Relaxed structures from a DFT study of one N2 molecule in amorphous Ta3N5

They can include metastable forms, forms that only their symmetry keeps from distorting, and reference structures, such as a clean host or a free molecule. Many lattices were held, and may come from another functional. Learned potentials proposed many of the starting structures, and made any amorphous part.

A cell of the film with one added N2 (72 N and 42 Ta atoms), relaxed in r2SCAN+rVV10:
114
Lattice="11.4739 -0.0054 -0.1285 -0.0057 10.9407 -0.2157 -0.1286 -0.2214 11.2567" pbc="T T T"
Ta 4.012 4.3 -0.064
Ta 6.942 4.995 0.095
N 3.877 7.158 0.266
N 10.691 3.256 0.502
Ta 11.081 8.621 0.519
N 10.225 10.401 0.496
Ta 2.216 1.643 0.553
N 6.342 0.52 0.857
N 9.969 7.04 0.863
N 7.555 3.287 0.996
N 7.096 6.673 1.031
N 5.723 8.724 1.012
N 2.615 3.488 1.057
Ta 10.641 1.39 1.187
Ta 10.966 5.12 1.163
N 1.28 5.902 1.412
N 3.397 0.41 1.474
N 5.033 4.976 1.457
Ta 2.366 7.531 1.525
Ta 5.149 10.419 1.738
N 8.381 9.089 2.06
N 0.888 1.118 2.156
Ta 5.332 6.989 2.247
N 8.218 10.188 2.158
N 0.765 8.928 2.342
N 3.475 9.041 2.478
Ta 1.982 10.519 2.568
N 9.479 1.657 2.733
N 9.404 4.969 2.691
Ta 8.434 6.818 2.677
Ta 8.329 3.212 2.814
Ta 2.245 4.657 2.801
N 0.335 4.2 2.916
N 3.378 6.438 2.963
Ta 5.347 4.003 3.235
N 6.715 5.647 3.314
N 6.578 2.496 3.524
N 3.61 3.267 3.539
N 5.744 10.535 3.611
N 10.17 7.485 3.829
N 7.48 7.988 3.885
N 5.182 7.607 4.296
Ta 3.38 8.342 4.348
Ta 10.693 4.358 4.362
Ta 0.059 8.718 4.37
N 2.059 10.332 4.464
N 10.477 10.4 4.509
Ta 10.071 1.415 4.722
N 8.983 3.265 4.828
N 2.035 4.74 4.809
Ta 5.954 1.277 4.948
N 1.708 7.552 4.958
N 0.095 2.563 5.083
N 5.138 4.672 5.071
Ta 6.565 9.192 5.085
Ta 6.331 6.254 5.343
N 8.273 5.761 5.444
N 4.112 1.66 5.599
Ta 3.519 3.757 5.692
N 11.076 5.522 5.86
Ta 9.654 6.975 5.944
N 4.169 9.386 5.905
N 7.043 0.052 6.115
N 8.516 8.746 6.118
Ta 3.139 0.156 6.211
Ta 1.683 6.03 6.188
N 6.852 2.488 6.321
N 11.231 8.486 6.298
Ta 9.945 10.107 6.485
Ta 7.936 3.993 6.628
N 9.795 1.21 6.666
N 3.533 5.8 6.787
N 6.175 8.039 6.782
Ta 0.422 2.365 7.065
N 1.569 0.845 7.223
N 1.677 3.844 7.184
N 6.506 5.279 7.227
Ta 7.8 1.239 7.658
N 4.359 3.337 7.799
N 9.478 6.974 7.946
Ta 4.602 8.959 7.887
Ta 7.698 8.515 8.105
N 11.278 10.341 8.104
N 3.854 -0.004 8.203
N 8.573 3.088 8.185
Ta 4.83 5.21 8.156
N 8.625 10.29 8.244
N 1.088 6.496 8.272
Ta 0.245 8.343 8.378
N 11.241 2.946 8.658
N 2.127 8.996 8.756
Ta 4.562 1.782 8.924
Ta 0.991 4.645 8.945
N 4.298 7.294 8.881
Ta 1.763 0.046 9.066
N 6.453 1.182 9.052
N 6.031 9.214 9.169
N 2.668 4.987 9.827
Ta 9.37 6.537 9.847
N 7.637 7.418 9.84
N 10.442 8.468 9.806
Ta 10.116 10.604 9.765
Ta 9.77 3.335 9.895
Ta 2.598 7.068 9.879
N 2.849 1.59 9.993
N 5.501 5.442 10.082
N 8.406 4.785 10.234
N 10.959 5.097 10.167
N 9.067 1.319 10.496
Ta 5.762 7.584 10.492
N 0.555 0.493 10.667
N 5.218 2.755 10.689
Ta 6.935 1.567 11.006
N 1.241 7.881 11.074

A cell of the film with one added N2 (72 N and 42 Ta atoms), relaxed in r2SCAN+rVV10:
114
Lattice="11.4739 -0.0054 -0.1285 -0.0057 10.9407 -0.2157 -0.1286 -0.2214 11.2567" pbc="T T T"
N 8.218 9.919 -0.235
Ta 4.018 4.331 -0.065
N 1.341 8.04 -0.146
Ta 6.938 5.002 0.074
N 3.858 7.14 0.242
N 10.679 3.228 0.497
Ta 2.223 1.646 0.55
Ta 11.09 8.577 0.592
N 10.448 10.421 0.64
N 8.009 9.346 0.7
N 6.283 0.632 0.913
N 9.886 7.035 0.927
N 5.659 8.762 0.902
N 7.568 3.329 1.023
N 7.088 6.677 1.009
N 2.628 3.505 1.051
Ta 10.95 5.08 1.189
Ta 10.708 1.381 1.282
N 3.387 0.393 1.469
N 5.06 4.997 1.451
N 1.225 5.944 1.534
Ta 2.388 7.52 1.544
Ta 5.135 10.437 1.72
N 0.948 1.161 2.245
Ta 5.346 7.051 2.209
N 0.806 8.899 2.378
N 3.506 9.022 2.493
Ta 8.449 6.819 2.647
Ta 1.992 10.507 2.582
N 9.433 1.61 2.764
Ta 8.366 3.217 2.846
N 0.369 4.03 2.83
Ta 2.232 4.626 2.797
N 9.49 4.942 2.756
N 3.439 6.428 2.984
Ta 5.355 4.069 3.243
N 6.681 5.784 3.364
N 7.692 8.386 3.409
N 6.589 2.578 3.555
N 3.631 3.28 3.56
N 5.749 10.602 3.586
N 10.18 7.492 3.865
N 5.316 7.728 4.25
Ta 10.841 4.269 4.359
Ta 3.406 8.317 4.359
Ta 0.081 8.729 4.391
N 2.047 10.292 4.471
N 10.484 10.399 4.524
Ta 10.048 1.385 4.744
N 1.92 4.684 4.8
Ta 5.944 1.308 4.946
N 9.039 3.303 4.853
N 1.717 7.519 4.945
Ta 6.742 9.222 4.86
N 0.126 2.461 5.095
N 5.099 4.652 5.108
Ta 6.205 6.248 5.411
N 8.155 5.882 5.476
N 4.084 1.634 5.619
Ta 3.465 3.72 5.677
N 11.044 5.503 5.847
Ta 9.662 6.973 5.875
N 4.058 9.343 5.929
N 7.078 0.084 6.05
N 8.537 8.748 6.037
Ta 3.099 0.128 6.238
Ta 1.653 6.026 6.186
N 6.84 2.517 6.335
N 11.25 8.51 6.311
Ta 9.947 10.109 6.507
Ta 7.938 4.011 6.622
N 9.81 1.211 6.7
N 3.519 5.798 6.738
N 6.205 8.083 6.675
Ta 0.403 2.319 7.098
N 1.658 3.818 7.186
N 1.528 0.787 7.264
N 6.475 5.259 7.282
Ta 7.801 1.245 7.64
N 4.325 3.31 7.785
Ta 4.654 8.955 7.833
N 9.586 7.042 7.94
Ta 7.699 8.489 8.029
N 3.851 -0.043 8.218
N 8.588 3.094 8.161
Ta 4.781 5.176 8.156
N 8.606 10.265 8.2
N 11.21 10.325 8.192
N 1.073 6.491 8.263
Ta 0.124 8.302 8.412
N 11.248 2.933 8.688
N 4.264 7.319 8.84
N 2.011 8.97 8.839
Ta 4.562 1.755 8.915
Ta 0.977 4.638 8.947
Ta 1.727 0 9.119
N 6.462 1.187 9.056
N 6.073 9.188 9.128
N 7.576 7.286 9.696
N 2.657 4.988 9.814
Ta 9.352 6.54 9.828
Ta 10.052 10.582 9.843
Ta 9.766 3.319 9.909
Ta 2.551 7.087 9.859
N 10.363 8.462 9.904
N 2.88 1.547 10.012
N 5.463 5.433 10.066
N 8.408 4.761 10.228
N 10.949 5.1 10.187
Ta 5.719 7.553 10.413
N 9.044 1.311 10.497
N 0.555 0.513 10.711
N 5.22 2.786 10.672
Ta 6.911 1.623 11.023

A cell of the film with one added N2 (72 N and 42 Ta atoms), relaxed in r2SCAN+rVV10:
114
Lattice="11.496 -0.0152 -0.0199 -0.0121 10.8739 -0.235 -0.017 -0.2345 10.8884" pbc="T T T"
N 4.493 7.479 -0.025
N 0.672 0.658 0.306
Ta 2.402 1.896 0.414
N 1.028 3.437 0.459
Ta 2.498 7.936 0.451
N 4.51 1.343 0.665
N 9.35 7.259 0.675
Ta 10.249 3.753 0.751
N 8.315 4.382 0.835
Ta 6.724 1.038 0.932
Ta 10.246 0.525 1.012
N 9.295 9.611 1.228
N 6.783 7.152 1.297
N 9.551 6.59 1.548
N 0.862 8.44 1.456
Ta 1.817 4.925 1.611
N 3.4 9.458 1.582
N 8.558 1.387 1.849
Ta 5.137 8.315 1.81
N 6.036 10.066 1.814
N 2.317 1.082 2.228
N 2.816 6.611 2.228
Ta 1.32 10.239 2.21
Ta 4.241 0.445 2.329
Ta 7.007 5.264 2.254
N 0.215 5.624 2.282
N 10.639 3.225 2.678
N 11.025 0.137 2.84
N 6.041 1.506 2.847
N 5.275 4.594 2.888
N 2.274 3.936 3.225
Ta 0.908 7.398 3.197
Ta 9.657 9.645 3.252
N 5.024 7.357 3.533
Ta 9.152 2.308 3.59
N 7.73 3.648 3.559
N 10.538 7.956 3.57
N 7.639 6.282 3.794
Ta 3.748 5.754 3.869
N 7.781 9.014 3.891
N 1.593 9.311 3.914
Ta 6.751 -0.067 4.016
Ta 0.001 4.486 4.104
N 3.921 1.401 4.209
Ta 5.718 3.026 4.186
N 1.713 6.121 4.591
N 5.32 9.806 4.617
N 8.722 0.496 4.655
N 10.235 5.726 4.673
Ta 2.56 2.668 4.838
Ta 6.438 7.937 4.779
N 4.127 4.019 5.166
Ta 8.277 5.07 5.176
N 10.655 9.717 5.24
N 9.984 3.122 5.288
N 1.02 1.149 5.456
N 6.233 1.355 5.468
Ta 10.252 7.581 5.621
Ta 1.099 10.083 5.669
N 3.96 6.464 5.843
N 6.723 3.783 5.915
N 1.068 3.912 5.859
Ta 4.42 0.423 5.969
N 6.73 6.22 6.082
Ta 9.161 10.57 6.236
N 0.502 7.693 6.372
Ta 11.378 2.366 6.452
N 3.05 9.906 6.46
N 3.215 2.052 6.632
Ta 1.87 5.857 6.566
Ta 5.193 4.886 6.734
N 8.824 8.61 6.733
N 9.243 6.043 6.848
N 6.142 8.635 6.835
Ta 6.706 2.221 7.274
Ta 4.3 7.708 7.358
N 10.228 0.939 7.581
Ta 7.662 7.167 7.55
N 7.61 0.273 7.7
N 0.713 9.971 7.822
N 5.105 0.808 7.934
N 2.992 4.575 7.946
N 2.502 7.36 7.915
N 0.438 5.697 8.087
N 5.472 3.504 8.216
N 8.239 2.892 8.301
Ta 3.765 2.34 8.405
N 0.615 2.577 8.406
N 5.184 6.281 8.353
Ta 6.254 9.865 8.416
Ta 0.637 7.99 8.45
Ta 2.767 9.993 8.483
Ta 10.047 5.792 8.733
N 4.493 9.206 8.879
Ta 0.189 0.741 9.223
N 7.966 5.727 9.163
N 10.309 7.628 9.235
Ta 8.569 1.12 9.314
N 7.228 8.19 9.286
N 2.471 0.89 9.398
Ta 1.142 4.194 9.422
N 9.982 10.406 9.64
Ta 3.88 5.188 9.713
N 1.822 8.775 9.844
Ta 7.36 3.935 9.949
N 3.189 3.345 10.149
N 7.444 10.434 10.148
N 10.766 4.683 10.169
Ta 6.302 6.692 10.347
Ta 8.933 8.928 10.282
N 7.045 2.011 10.362
N 10.055 1.938 10.528
N 5.714 4.749 10.623
N 2.158 5.766 10.565

A cell of the film with one added N2 (72 N and 42 Ta atoms), relaxed in r2SCAN+rVV10:
114
Lattice="11.496 -0.0152 -0.0199 -0.0121 10.8739 -0.235 -0.017 -0.2345 10.8884" pbc="T T T"
N 4.526 7.473 -0.004
N 0.576 0.743 0.23
Ta 2.316 1.858 0.326
N 1.052 3.443 0.407
Ta 2.53 7.811 0.472
N 4.567 1.074 0.559
Ta 10.338 3.889 0.839
Ta 6.602 1.021 0.902
N 8.457 4.591 0.926
Ta 10.212 0.538 1.017
N 6.933 7.203 1.225
N 9.352 9.49 1.153
N 4.872 3.375 1.338
N 3.765 3.598 1.326
N 0.881 8.379 1.474
Ta 1.825 4.837 1.655
N 3.422 9.34 1.701
Ta 5.195 8.331 1.815
N 6.052 10.066 1.873
N 8.463 1.196 2.025
N 2.305 0.973 2.055
N 0.115 5.542 2.177
N 2.829 6.517 2.236
Ta 4.184 0.342 2.324
Ta 7.218 5.511 2.33
Ta 1.324 10.12 2.272
N 10.701 3.099 2.691
N 11.043 0.096 2.804
N 5.892 1.569 2.875
N 5.485 4.844 3.032
Ta 0.754 7.275 3.161
Ta 9.622 9.639 3.205
N 2.144 3.888 3.324
N 7.843 3.705 3.538
N 5.095 7.406 3.538
N 10.461 7.945 3.536
Ta 9.193 2.282 3.59
Ta 3.787 5.787 3.891
N 7.901 6.408 3.864
N 7.793 9.095 3.853
Ta 6.769 0.05 4.012
N 1.527 9.217 3.958
Ta 5.959 3.161 4.141
Ta 0.049 4.419 4.127
N 3.558 1.06 4.239
N 1.678 6.113 4.561
N 8.693 0.56 4.738
N 10.393 5.756 4.725
N 5.406 9.833 4.656
Ta 6.502 8.001 4.781
Ta 2.559 2.603 4.914
N 4.229 3.959 5.098
Ta 8.441 5.084 5.24
N 10.604 9.722 5.21
N 9.958 3.203 5.312
N 6.092 1.452 5.434
N 0.935 1.14 5.498
Ta 10.239 7.626 5.612
Ta 1.044 10.046 5.677
N 3.963 6.47 5.809
Ta 4.363 0.321 5.901
N 6.886 3.812 5.941
N 1.076 3.903 5.889
N 6.769 6.239 6.017
Ta 9.141 10.595 6.269
N 0.469 7.744 6.39
Ta 11.344 2.396 6.471
N 3.01 9.87 6.461
N 3.217 2.034 6.65
Ta 5.254 4.915 6.64
Ta 1.797 5.948 6.553
N 6.149 8.637 6.816
N 8.812 8.629 6.769
N 9.265 6.08 6.87
Ta 6.705 2.254 7.249
Ta 4.312 7.726 7.314
Ta 7.639 7.171 7.536
N 10.193 0.975 7.59
N 7.594 0.333 7.7
N 0.648 9.924 7.831
N 2.854 4.787 7.915
N 2.49 7.509 7.87
N 5.116 0.721 7.966
N 5.36 3.485 8.039
N 0.402 5.796 8.088
N 5.195 6.283 8.288
Ta 3.838 2.164 8.381
N 0.584 2.574 8.406
N 8.205 2.941 8.361
Ta 6.263 9.892 8.399
Ta 0.601 7.972 8.509
Ta 2.749 9.875 8.498
Ta 10.014 5.83 8.817
N 4.508 9.19 8.865
Ta 0.174 0.697 9.15
N 7.976 5.769 9.14
N 2.415 0.798 9.344
Ta 1.162 4.199 9.334
N 7.208 8.203 9.271
Ta 8.545 1.2 9.382
N 10.297 7.629 9.433
Ta 3.883 5.139 9.591
N 9.927 10.488 9.63
N 3.152 3.281 9.929
N 1.802 8.716 9.911
Ta 7.496 3.988 10.051
N 10.793 4.663 10.119
N 7.395 10.487 10.122
Ta 8.914 8.973 10.225
Ta 6.314 6.701 10.311
N 7.058 2.117 10.494
N 5.768 4.742 10.466
N 2.218 5.699 10.573
N 9.903 2.038 10.688

A cell of the film with one added N2 (72 N and 42 Ta atoms), relaxed in r2SCAN+rVV10:
114
Lattice="11.1977 0.3115 -0.0733 0.3127 11.1717 0.2316 -0.0742 0.232 11.2453" pbc="T T T"
Ta 9.105 6.07 0.201
N 9.395 9.888 0.191
N 5.833 2.714 0.273
Ta 3.933 8.388 0.321
N 0.775 2.785 0.529
Ta 3.31 5.058 0.616
N 7.169 5.243 0.568
Ta 7.94 0.341 0.718
N 6.828 10.133 1.016
N 10.824 7.11 1.11
Ta 11.383 11.026 1.053
N 1.489 0.475 1.155
N 8.147 7.527 1.339
N 9.75 1.176 1.482
N 3.804 6.661 1.501
Ta 2.323 2.267 1.908
Ta 10.406 3.533 1.863
N 3.729 3.667 1.851
Ta 9.594 8.625 2.042
Ta 5.51 2.555 2.136
Ta 5.207 10.475 2.096
N 4.038 1.074 2.207
N 0.468 9.139 2.219
N 7.179 1.334 2.312
N 9.31 5.134 2.29
N 3.729 9.097 2.289
N 0.827 4.218 2.709
Ta 7.473 5.903 2.682
N 6.415 4.2 2.838
Ta 0.399 6.101 3.121
N 9.054 10.16 3.177
Ta 8.96 1.063 3.411
Ta 2.014 9.16 3.382
N 10.392 2.536 3.519
N 6.204 7.385 3.452
Ta 4.254 6.844 3.563
N 1.996 7.14 3.746
N 9.809 7.55 3.725
N 2.151 2.092 3.799
N 5.46 10.468 4.084
Ta 3.609 0.837 4.309
N 4.273 5.158 4.354
N 5.179 2.22 4.633
N 2.433 10.639 4.617
Ta 0.577 3.393 4.737
Ta 6.71 3.678 4.715
N 8.085 2.29 4.77
N 7.779 5.422 4.759
Ta 6.079 8.864 4.888
Ta 9.698 9.286 4.927
N 0.314 5.551 4.991
N 0.597 8.958 5.034
N 4.272 8.056 5.194
N 10.144 11.366 5.298
Ta 9.511 5.944 5.588
N 7.978 9.129 5.783
N 10.139 4.079 5.871
Ta 1.231 7.316 5.941
Ta 0.85 10.84 5.928
N 2.061 3.651 5.99
N 0.427 1.649 6.119
Ta 3.72 4.662 6.129
Ta 9.446 2.239 6.206
N 3.375 1.026 6.328
N 5.711 4.027 6.468
N 10.424 7.733 6.492
Ta 5.016 1.985 6.711
N 3.049 6.309 6.696
N 6.519 0.713 6.81
N 5.639 9.238 6.898
Ta 4.203 7.915 7.288
N 2.211 8.508 7.292
Ta 2.004 2.177 7.378
N 8.144 3.179 7.404
N 8.69 6.03 7.377
Ta 7.249 10.062 7.479
Ta 6.958 5.12 7.562
N 1.046 5.866 7.584
N 9.029 0.713 7.78
N 0.498 10.402 7.769
N 3.634 3.295 7.919
N 5.681 6.545 8.087
N 0.887 5.061 8.345
Ta 9.61 7.516 8.429
Ta 7.499 1.711 8.457
N 8.741 9.251 8.73
N 2.424 0.422 8.77
N 5.415 1.635 8.849
Ta 1.958 9.507 8.947
N 0.726 2.594 9.02
N 4.004 9.189 9.056
Ta 10.297 10.542 9.086
N 11.256 8.635 9.156
N 6.757 4.28 9.31
N 6.551 10.255 9.425
Ta 4.642 10.964 9.607
Ta 4.519 3.184 9.786
N 10.371 6.255 9.843
N 7.997 7.17 9.914
Ta 0.113 4.048 10.246
Ta 6.044 6.362 10.174
Ta 1.54 1.335 10.342
N 7.943 1.719 10.41
N 4.42 5.203 10.366
N 0.501 10.928 10.423
Ta 7.508 9.1 10.681
N 3.178 2.363 10.773
Ta 0.634 7.15 10.804
N 2.12 8.432 10.758
Ta 7.481 3.686 10.935
N 1.527 5.418 10.856
N 5.682 8.041 10.973
N 9.476 4.202 11.147
N 4.262 10.629 11.429

A cell of the film with one added N2 (72 N and 42 Ta atoms), relaxed in r2SCAN+rVV10:
114
Lattice="11.1977 0.3115 -0.0733 0.3127 11.1717 0.2316 -0.0742 0.232 11.2453" pbc="T T T"
Ta 9.126 6.021 0.095
N 9.441 9.941 0.142
N 5.871 2.797 0.305
N 1.06 3.188 0.335
Ta 2.742 4.664 0.251
N 10.722 7.262 0.736
N 7.52 4.925 0.828
Ta 7.876 0.289 1.08
N 1.448 0.753 1.141
N 1.83 6.131 1.062
Ta 11.393 11.156 1.082
N 6.775 10.085 1.19
N 8.094 7.525 1.304
N 9.832 1.359 1.522
N 5.441 6.385 1.571
Ta 10.529 3.502 1.727
N 3.723 3.78 1.804
N 4.341 6.292 1.83
Ta 9.647 8.602 1.777
Ta 2.374 2.362 2.032
Ta 5.445 2.696 2.145
N 9.742 5.248 2.106
N 3.785 8.955 2.079
N 0.679 9.229 2.135
Ta 5.118 10.462 2.139
N 4.068 1.14 2.268
N 7.299 1.545 2.498
Ta 0.448 5.981 2.606
N 1.005 3.99 2.673
Ta 7.491 5.812 2.722
N 6.24 4.299 3.008
N 9.193 10.299 2.999
Ta 2.105 9.022 3.356
N 10.11 7.734 3.505
Ta 9.147 1.187 3.588
N 10.373 2.771 3.581
N 2.056 6.985 3.682
N 6.229 7.185 3.802
N 2.309 2.239 3.967
Ta 4.214 6.651 4.073
N 5.454 10.41 4.094
Ta 3.716 0.845 4.394
N 8.211 5.092 4.403
N 2.506 10.669 4.446
N 5.331 2.188 4.642
Ta 9.772 9.361 4.644
Ta 0.728 3.303 4.679
Ta 6.962 3.382 4.705
N 0.155 5.322 4.678
Ta 6.131 8.817 4.948
N 0.67 8.889 5.019
N 8.336 2.038 5.197
N 4.196 5.163 5.183
N 4.118 8.174 5.192
N 10.357 11.284 5.273
Ta 0.954 6.987 5.594
N 8.052 9.249 5.623
Ta 9.586 5.615 5.663
N 0.586 1.625 6.021
Ta 1.155 10.608 5.98
N 3.417 1.166 6.315
N 9.855 3.909 6.423
N 1.792 3.977 6.358
N 6.406 3.78 6.528
N 10.456 7.425 6.521
Ta 9.762 1.709 6.645
Ta 5.117 2.103 6.729
N 6.3 0.571 6.873
Ta 3.375 5.113 6.88
N 2.318 6.791 6.913
N 5.788 8.963 6.95
N 2.326 9.457 7.111
Ta 1.979 2.286 7.325
N 8.347 6.108 7.296
Ta 3.97 8.227 7.261
Ta 7.402 9.992 7.422
Ta 7.872 4.246 7.643
N 3.825 3.433 7.917
N 0.276 10.893 7.878
N 9.008 11.34 7.906
N 4.712 6.508 8.042
N 8.686 2.593 8.285
Ta 9.485 7.377 8.283
N 2.485 0.669 8.827
Ta 7.34 1.213 8.81
N 5.424 1.746 8.867
N 0.671 2.617 8.883
N 8.612 9.045 8.859
Ta 1.854 9.95 8.917
N 3.999 9.437 9.005
N 11.273 8.795 9.064
N 6.766 4.479 9.313
Ta 10.203 10.388 9.28
N 6.686 10.438 9.534
Ta 4.742 11.139 9.547
Ta 5.753 6.326 9.645
N 10.337 6.269 9.635
Ta 4.641 3.357 9.839
N 1.629 5.417 9.795
Ta 0.116 4.126 9.946
N 7.801 7.012 9.953
Ta 1.546 1.517 10.357
N 4.376 5.274 10.526
Ta 0.811 7.117 10.545
N 0.499 11.102 10.46
N 2.132 8.592 10.556
N 7.779 1.562 10.682
N 3.204 2.606 10.726
Ta 7.397 8.912 10.694
N 5.546 8.011 10.758
Ta 7.592 3.649 10.9
N 9.597 4.138 10.978
Ta 3.858 8.921 11.29
N 4.28 10.84 11.358

A cell of the film with one added N2 (72 N and 42 Ta atoms), relaxed in r2SCAN+rVV10:
114
Lattice="10.7247 0.0103 0.0659 0.0108 11.0006 0.3169 0.0662 0.3231 11.3096" pbc="T T T"
Ta 2.406 0.928 0.205
Ta 7.302 3.915 0.334
Ta 3.148 8.046 0.325
N 9.643 0.553 0.356
Ta 1.553 5.651 0.464
N 1.196 2.446 0.613
N 5.722 5.385 0.741
N 10.275 6.009 0.686
Ta 7.025 7.108 0.676
N 6.322 0.141 0.803
N 3.159 4.246 0.837
N 5.289 8.104 0.807
Ta 8.097 10.372 1.194
Ta 5.224 1.59 1.501
N 8.865 3.48 1.593
N 3.62 9.701 1.564
N 2.882 6.689 1.717
N 1.284 10.779 1.76
N 9.8 9.234 1.925
N 3.3 1.491 2.057
Ta 4.324 5.511 2.233
N 8.08 6.514 2.184
N 0.963 4.75 2.336
N 6.38 2.945 2.537
Ta 2.051 3.168 2.544
Ta 9.771 5.219 2.465
Ta 10.482 0.252 2.732
N 8.416 0.557 2.698
Ta 5.135 8.893 2.744
N 7.152 9.125 2.67
N 0.255 2.046 3.096
Ta 8.858 8.141 3.167
Ta 8.267 2.443 3.283
Ta 2.718 10.578 3.34
N 5.107 6.932 3.372
N 5.277 10.914 3.544
N 3.888 4.186 3.613
N 10.074 6.688 3.865
N 9.265 3.971 4.248
N 3.558 9.062 4.228
N 0.899 10.237 4.284
Ta 7.029 10.685 4.297
Ta 5.6 3.249 4.536
N 3.212 0.568 4.735
N 7.003 1.806 4.725
N 1.935 3.007 4.677
N 2.469 6.538 4.794
N 8.712 9.286 4.815
Ta 4.335 7.374 5.135
N 5.928 8.749 5.125
N 9.637 0.964 5.188
Ta 10.68 2.751 5.218
Ta 0.592 6.683 5.249
N 6.701 4.459 5.396
Ta 2.777 4.73 5.573
N 0.565 4.848 5.922
Ta 10.372 10.105 5.891
Ta 4.544 10.254 5.87
N 4.27 3.147 6.13
Ta 8.537 4.896 6.121
Ta 2.847 1.736 6.223
N 4.549 5.855 6.344
N 6.495 10.81 6.299
N 0.074 8.133 6.37
Ta 7.465 8.663 6.435
N 8.03 6.825 6.53
Ta 7.928 1.144 6.635
N 9.043 3.011 6.658
N 1.007 2.213 7.003
N 3.786 8.608 6.989
N 3.824 0.3 7.235
N 8.812 9.984 7.327
Ta 5.52 4.374 7.45
N 0.91 10.443 7.527
N 2.497 5.209 7.632
N 6.685 2.375 7.749
N 7.404 4.767 7.929
Ta 0.778 4.207 8.136
N 9.817 5.046 8.097
Ta 3.463 6.786 8.236
Ta 0.057 8.589 8.324
N 6.79 8.578 8.31
N 8.887 1.022 8.413
Ta 2.864 9.794 8.356
N 2.913 2.577 8.537
Ta 0.115 0.777 8.6
Ta 7.308 6.684 8.627
N 1.82 7.99 8.628
Ta 8.603 3.205 8.691
N 5.335 6.158 8.795
N 4.783 3.658 9.109
N 9.253 7.568 9.054
Ta 8.006 9.934 9.214
N 10.658 2.671 9.387
N 6.43 11.066 9.54
Ta 5.905 2.028 9.632
N 2.568 2.372 9.587
N 10.078 9.985 9.837
N 1.011 5.149 9.969
N 3.92 9.414 9.961
Ta 9.896 5.977 10.11
N 1.583 11.169 10.312
N 7.628 2.539 10.404
N 3.289 6.584 10.361
N 9.059 4.262 10.484
Ta 4.496 4.976 10.637
N 7.685 6.18 10.58
N 4.349 1.068 10.753
Ta 5.39 10.255 11.018
N 7.656 9.265 11.162
Ta 10.155 2.755 11.376
N 5.571 3.244 11.405
N 1.265 8.304 11.431
Ta 0.382 9.973 11.507

A cell of the film with one added N2 (72 N and 42 Ta atoms), relaxed in r2SCAN+rVV10:
114
Lattice="10.7247 0.0103 0.0659 0.0108 11.0006 0.3169 0.0662 0.3231 11.3096" pbc="T T T"
Ta 2.603 0.781 0.145
N 5.254 2.742 0.2
N 9.67 0.562 0.255
Ta 7.201 3.816 0.348
N 1.348 8.028 0.297
Ta 3.344 7.902 0.419
Ta 7.113 7.062 0.513
N 6.289 0.286 0.568
Ta 1.492 5.794 0.6
N 5.728 5.273 0.688
N 10.211 6.196 0.802
N 5.438 7.995 0.909
N 3.113 4.326 1.002
Ta 8.064 10.588 1.291
N 3.854 9.711 1.508
N 1.345 10.748 1.643
Ta 5.242 1.512 1.808
N 3.089 6.658 1.837
N 8.317 3.873 2.008
N 9.792 9.343 1.957
N 3.276 1.428 2.065
N 0.171 2.205 2.091
N 8.054 6.732 2.103
N 0.862 4.807 2.314
Ta 4.469 5.352 2.324
Ta 2.025 3.192 2.35
Ta 10.405 0.457 2.592
N 8.231 0.786 2.604
Ta 9.631 5.27 2.588
N 7.192 9.297 2.676
N 6.079 2.897 2.802
N 1.717 8.535 2.938
Ta 5.263 8.742 2.857
Ta 8.804 8.246 3.202
N 1.064 7.713 3.327
Ta 2.812 10.505 3.259
N 5.191 6.789 3.428
N 5.29 10.896 3.526
Ta 8.188 2.659 3.611
N 3.763 4.055 3.646
N 9.6 6.56 4.179
N 3.668 8.938 4.244
N 0.947 10.498 4.152
N 9.663 3.893 4.285
N 1.684 2.932 4.433
Ta 7.002 10.746 4.384
N 9.744 1.161 4.62
N 3.256 0.394 4.749
Ta 5.462 3.431 4.679
N 7.164 4.39 4.784
N 8.742 9.463 4.833
N 6.884 1.758 4.904
N 2.439 6.3 4.883
N 6.098 8.72 5.008
Ta 4.219 7.054 5.173
Ta 0.526 6.725 5.255
Ta 10.679 2.72 5.518
Ta 2.667 4.393 5.615
Ta 10.425 10.358 5.741
N 4.791 5.247 5.835
Ta 4.533 9.937 5.93
Ta 8.572 4.908 5.971
N 4.106 2.936 6.189
N 0.336 5.08 6.234
N 0.415 8.382 6.201
Ta 2.769 1.394 6.264
Ta 7.552 8.636 6.431
N 6.429 10.654 6.426
N 8.115 6.804 6.548
N 8.93 2.943 6.697
N 0.754 0.464 6.768
Ta 7.314 1.284 6.874
N 1.547 2.993 6.931
N 4.103 8.195 6.852
N 9.142 9.715 7.392
Ta 5.223 4.397 7.642
N 3.749 11.045 7.596
N 6.182 2.471 7.734
N 7.24 4.675 7.722
N 2.624 5.53 7.695
Ta 0.909 4.4 8.209
N 8.747 1.023 8.313
N 6.957 8.469 8.33
Ta 10.664 8.601 8.286
N 9.725 4.924 8.422
Ta 7.414 6.515 8.535
Ta 3.435 7.101 8.476
Ta 10.666 0.754 8.601
N 1.915 8.6 8.646
Ta 8.656 3.22 8.738
N 5.321 6.16 8.719
N 9.436 7.42 9.109
N 4.322 3.564 9.213
Ta 8.036 9.943 9.211
Ta 2.993 10.222 9.169
N 10.755 2.608 9.263
N 6.487 11.106 9.417
Ta 5.602 2.005 9.669
N 10.149 9.973 9.793
N 4.275 9.007 9.946
N 1.036 5.232 10.148
N 4.168 0.656 10.203
N 7.375 2.735 10.191
N 1.574 11.182 10.239
Ta 9.868 5.858 10.322
N 7.692 5.933 10.513
N 3.262 6.572 10.485
Ta 4.334 4.851 10.726
N 9.254 4.01 10.949
Ta 5.578 10.126 11.037
N 7.641 9.311 11.111
N 1.816 2.762 11.349
Ta 10.562 2.653 11.373
Ta 0.395 9.949 11.574
